First-principles data

Crystal & Space group & Case & Functional & Remark & Formation energy [eV] \\
\hline
triclinic Pb3CdSn3Te7 & No. 1 & neutral antisite Te on the Sn sublattice (TeSn) (site 3 of 3), 28-atom supercell, referenced to the pure elements & PBEsol & - & 1.24 \\
RbK4CuSb2 & R-3m & neutral O interstitial, 32-atom cell, from the pure elements & HSE06 & doubtful: it includes the strain energy of another functional's geometry & -2.15 \\
rhombohedral Sc4Zn3Si & No. 166 & neutral Zn monovacancy (VZn) (next to 8 Sc and 6 Zn), 32-atom supercell, referenced to the pure elements & PBEsol & - & 2.02 \\
YCoSb2 & P4/nmm & neutral Co vacancy, 32-atom cell, from the pure elements & HSE06 & doubtful: it includes the strain energy of another functional's geometry & -0.18 \\
rhombohedral In2Ga5PAs6 & No. 160 & neutral O interstitial (O(i)), 42-atom supercell, referenced to the pure elements & r²SCAN+D3(BJ)-ATM & doubtful: it includes the strain energy of another functional's geometry & -1.19 \\
hexagonal Hf3Ir2Au3 & No. 189 & neutral Ir monovacancy (VIr), 24-atom supercell, referenced to the pure elements & MS1 & doubtful: it includes the strain energy of another functional's geometry & 2.07 \\
Ba5Au2O8 & I4/mmm & neutral O vacancy, 30-atom cell, from the pure elements & HSE06 & doubtful: it includes the strain energy of another functional's geometry & 2.21 \\
tetragonal YSc2Zn & No. 99 & neutral Sc monovacancy (VSc) (4-fold site), 32-atom supercell, referenced to the pure elements & PET-OMAD-S (machine-learned potential) & - & 1.72 \\
hexagonal Ba3SnN & No. 194 & neutral Sn monovacancy (VSn), 30-atom supercell, referenced to the pure elements & PET-OMat-S (machine-learned potential) & - & 0.95 \\
monoclinic Ga2AlP3 & No. 6 & neutral Al monovacancy (VAl) (site 1 of 2), 24-atom supercell, referenced to the pure elements & PET-OMat-S (machine-learned potential) & - & 4.71 \\
trigonal InAl5P4Sb2 & No. 156 & neutral Al monovacancy (VAl) (site 1 of 5), 48-atom supercell, referenced to the pure elements & PBEsol & - & 3.15 \\
rhombohedral KRuO3 & No. 148 & neutral Ru monovacancy (VRu), 70-atom supercell, referenced to the pure elements & HSE06 & doubtful: it includes the strain energy of another functional's geometry & 4.66 \\